First-principles data

crystal & case & method & remark & threshold recoil energy [eV] & ratio of the threshold recoil energy to the frozen-atom removal energy \\
\hline
2×1 reconstructed (100) face of silicon with one OH and one hydrogen per dimer in a same-side arrangement along the row, after 3.4 OH groups per square nanometer are swapped for chlorine & recoil ejection of SiCl from the surface, kick along the outward normal to the group SiCl as a whole, which has 3 Si-Si bonds to the surface and whose Si lies 1.95 Å below the highest atom, 1.18 nm² cell at 0 K & r²SCAN molecular dynamics & this method missed its lab check on differences between elements' cohesive energies; the threshold for a recoil of one of its atoms alone could be quite different & 9.74 & 1.55 \\